Formula; Space group; Functional; Result
CaAsO3; Cmcm; r2SCAN meta-GGA; "states at the Fermi level per eV per atom of its element (Ca 3d) 0.007; states at the Fermi level per eV per atom of its element (As 4s) 0.071; states at the Fermi level per eV per atom of its element (As 4p) 0.075; states at the Fermi level per eV per atom of its element (O 2p) 0.041"
PtGe; C2/m; r2SCAN meta-GGA; "states at the Fermi level per eV per atom of its element (Pt 5d) 0.24; states at the Fermi level per eV per atom of its element (Ge 4s) 0.065; states at the Fermi level per eV per atom of its element (Ge 4p) 0.27"
La2NiPt4Ga3; P-4m2; r2SCAN meta-GGA; "states at the Fermi level per eV per atom of its element (La 5d) 0.56; states at the Fermi level per eV per atom of its element (La 4f) 0.089; states at the Fermi level per eV per atom of its element (Ni 3d) 0.97; states at the Fermi level per eV per atom of its element (Pt 5d) 0.24; states at the Fermi level per eV per atom of its element (Ga 4s) 0.075; states at the Fermi level per eV per atom of its element (Ga 4p) 0.39"
HfIr2Cu; P4/mmm; r2SCAN meta-GGA; "states at the Fermi level per eV per atom of its element (Hf 5d) 0.21; states at the Fermi level per eV per atom of its element (Ir 5d) 1.25; states at the Fermi level per eV per atom of its element (Cu 3d) 0.45"